DFT results

CaPb2O5 [P-1] by AM05 => mean electron mass 0.31 m_e
orthorhombic MgAsF₅ [Immm, No. 71] by v2-sregTM (remark: doubtful) => mean electron mass 0.97 m_e
hexagonal CuLaO₂ [P6₃/mmc, No. 194] by PBEsol => mean electron mass 0.83 m_e
monoclinic C₆H₆F₈O₆ [C2/c, No. 15], P = 3 GPa by rVV10 => mean electron mass 2.90 m_e
HfCrRuAl [F-43m] by r2SCAN (remark: doubtful: the gap is so narrow that the bands may be inverted) => mean electron mass 0.42 m_e
CsK2AsO4 [I-42m], +0.5% uniaxial strain along [110] by r2SCAN => mean electron mass 0.44 m_e
orthorhombic Al₂GaN₃ [Imm2, No. 44] by LDA+SOC => mean electron mass 0.37 m_e
tetragonal Al₂IrCoBe₈ [P4̄m2, No. 115] by PBEsol (remark: doubtful) => mean electron mass 0.38 m_e
monoclinic TlSeO₂F [P2₁/m, No. 11] by r2SCAN => mean electron mass 1.00 m_e
orthorhombic potassium niobium oxide [Amm2, No. 38], P = 5 GPa by AM05 => mean electron mass 0.44 m_e
carbon dioxide phase I by r²SCAN+D3(BJ) => mean electron mass 0.70 m_e
C6H4BCl3N2Se [C2/m], at 4.5 GPa by HSE06+D3(BJ) => mean electron mass 2.09 m_e
C6H10F6N2Si [P2/c] by rVV10 => mean electron mass 2.53 m_e
monoclinic Cd₆S₂SeTe₃ [Cm, No. 8], -2% isotropic strain within the (001) plane by PBEsol (remark: doubtful: the gap is so narrow that the bands may be inverted) => mean electron mass 0.05 m_e
LuCuO3 [Pbcm] by r2SCAN => mean electron mass 2.86 m_e
tetragonal TlNa₂SbO₄ [I4̄2m, No. 121] by BLYP => mean electron mass 0.86 m_e
γ-nitrogen by HSE06+D3(BJ) => mean electron mass 1.12 m_e
rhombohedral potassium cyanide [R3m, No. 160] by r2SCAN => mean electron mass 0.93 m_e
tetragonal MgPb₄S₃Se₂ [I4mm, No. 107] by PBEsol => mean electron mass 0.25 m_e
orthorhombic GaInS₃ [Cmc2₁, No. 36], -2.4% isotropic strain within the (010) plane by PBEsol+D3 => mean electron mass 0.23 m_e
tetragonal MgRbAs [P4/nmm, No. 129], constrained to the RbMgSb lattice by TASK => mean electron mass 0.24 m_e
monoclinic HgPbSrO₂Cl₂ [Cm, No. 8] by PBEsol => mean electron mass 0.67 m_e
monoclinic ordered WS₁.₅Se₀.₅ [Cm, No. 8], +2.4% isotropic strain within the (100) plane by rev-vdW-DF2 (remark: doubtful) => mean electron mass 0.46 m_e
tetragonal ScYOS₂ [P4/nmm, No. 129] by r2SCAN (remark: doubtful: the gap is so narrow that the bands may be inverted) => mean electron mass 0.45 m_e
monoclinic C₈H₄N₂S₂ [P2₁/c, No. 14] by r²SCAN+D4 (remark: doubtful) => mean electron mass 3.83 m_e
rhombohedral Al₃B₄N₇ [R3m, No. 160], uniaxial strain ε = +0.5% along [112̄0] by r2SCAN (remark: doubtful) => mean electron mass 0.42 m_e
cubic FeNaCs₂Br₆ [Fm3̄m, No. 225] by HSE06 (remark: not the ground state; doubtful: the result may have an error that comes from the set-up or the analysis) => mean electron mass 0.83 m_e
orthorhombic H₃GaNF₃ [Aem2, No. 39] by r2SCAN => mean electron mass 0.54 m_e
weberite CrNiNa₂F₇, -1% isotropic strain within the (001) plane by r2SCAN => mean electron mass 2.48 m_e
orthorhombic MnCu₂I₄ [Fmm2, No. 42] by PBEsol (remark: doubtful) => mean electron mass 3.26 m_e
Sn3Br4I2 [P-3m1], +1% biaxial strain in the (0001) plane by LDA => mean electron mass 0.54 m_e
monoclinic POF [P2₁, No. 4] by MS-B86bl (remark: doubtful) => mean electron mass 1.51 m_e